Simulation summary

We ran optB88-vdW//r2SCAN+rVV10 on MoCl5 adsorbed on a full inhibitor layer of acetic acid (bound by AcOH → C2H3O* + O* + ½ H2; 3.9 per nm²), less one molecule per cell, on bare molybdenum(110) (1.54 nm² supercell) (remark: not checked against measurements) and found that its molecular adsorption energy (negative if bound) is -3.27 eV.

We ran optB88-vdW//r2SCAN+rVV10 on MoCl5 adsorbed on a full inhibitor layer of CF3C2H4SH (bound by CF3C2H4SH + OH* → C3H4SF3* + H2O; 2.7 per nm²), less one molecule per cell, on amorphous Al2O3 with 7.2 OH per nm² (1.11 nm² cell) (remark: not checked against measurements; one patch of a glass that a learned potential made; the slab has a lower form) and found that its molecular adsorption energy (negative if bound) is -2.04 eV.

When bis(ethylcyclopentadienyl)ruthenium adsorbed on a full inhibitor layer of butanal (bound by butanal → C4H7O* + ½ H2; 4.0 per nm²), less one molecule per cell, on bare tungsten(110) (1.48 nm² supercell) is calculated with optB88-vdW//r2SCAN+rVV10 (remark: not checked against measurements), the molecular adsorption energy (negative if bound) is -1.10 eV.

When H2O adsorbed on a full inhibitor layer of aniline (bound by aniline → C6H6N* + ½ H2; 2.0 per nm²) on bare cobalt(0001) (1.47 nm² supercell) is calculated with RPBE//r2SCAN+rVV10 (remark: r2SCAN+rVV10 missed its lab check on layers' densities and losses; includes a rearrangement of the surface), the molecular adsorption energy (negative if bound) is -0.06 eV.

When tricarbonyl(2,3-dimethylbutadiene)ruthenium adsorbed on a full inhibitor layer of (dimethylamino)trimethylsilane (bound by SiMe3(NMe2) + H* → SiC3H9* + C2H7N; 2.8 per nm²), less one molecule per cell, on amorphous SiO₂ with 4.1 OH/nm² (1.45 nm² supercell) is calculated with optB88-vdW//r2SCAN+rVV10 (remark: not checked against measurements; one patch of a glass that a learned potential made; the slab has a lower form), the molecular adsorption energy (negative if bound) is -0.86 eV.

We ran HSE06-D3(BJ)//r2SCAN+rVV10 on tris(acetylacetonato)ruthenium adsorbed on a full inhibitor layer of acetic acid (bound by AcOH + NH2* → C2H3O2* + NH3; 4.3 per nm²) on amorphous Si₃N₄ with 4.3 NH₂ and 4.3 NH per 100 Å² of surface (1.16 nm² supercell) (remark: not checked against measurements; crowded by its periodic images; one patch of a glass that a learned potential made; the slab has a lower form) and found that its molecular adsorption energy (negative if bound) is -1.04 eV.

We ran r2SCAN+rVV10 on MoO2Cl2 adsorbed on a full inhibitor layer of acetic acid (bound by AcOH → C2H3O2* + ½ H2; 7.6 per nm²) on bare ruthenium(0001) (1.57 nm² supercell) (remark: not checked against measurements; the adsorbed precursor is ionized, so this holds only at about one per cell) and found that its molecular adsorption energy (negative if bound) is -0.72 eV.

We ran r2SCAN+rVV10 on HfCl4 adsorbed on Cl-capped silicon (100)-(2×1) surface, one Cl on each atom of the dimers (1.18 nm² supercell) (remark: not checked against measurements) and found that its molecular adsorption energy (negative if bound) is -0.33 eV.

We ran optB88-vdW//r2SCAN+rVV10 on tetrakis(dimethylamido)hafnium adsorbed on a full inhibitor layer of acetic acid (bound by AcOH → C2H3O2* + ½ H2; 5.6 per nm²), less one molecule per cell, on bare TiN(100) (1.78 nm² cell) (remark: not checked against measurements; its electronic state is in doubt) and found that its molecular adsorption energy (negative if bound) is -1.41 eV.

We ran optB88-vdW//r2SCAN+rVV10 on tricarbonyl(trimethylenemethane)ruthenium adsorbed on a full inhibitor layer of aniline (bound by aniline → C6H6N* + ½ H2; 5.4 per nm²) on bare Cu(111) (1.48 nm² cell) (remark: not checked against measurements) and found that its molecular adsorption energy (negative if bound) is -0.46 eV.

We ran optB88-vdW//r2SCAN+rVV10 on H2 adsorbed on amorphous Ta2O5 with 4.7 OH per nm², carrying the product of O-H* + MoO2Cl2 → O-MoO2Cl* + HCl (1.27 nm² cell) (remark: not checked against measurements; one patch of a glass that a learned potential made; the precursor's own reaction is doubtful; the reference surface relaxed to a lower form; the slab has a lower form) and found that its molecular adsorption energy (negative if bound) is -0.09 eV.

We ran rev-vdW-DF2//r2SCAN+rVV10 on H2O adsorbed on a full inhibitor layer of acetylacetone (enol) (bound by Hacac + OH* → C5H7O2* + H2O; 3.3 per nm²) on amorphous HfO₂ with 6.7 OH/nm² (1.19 nm² supercell) (remark: r2SCAN+rVV10 missed its lab check on layers' densities and losses; one patch of a glass that a learned potential made) and found that its molecular adsorption energy (negative if bound) is -0.80 eV.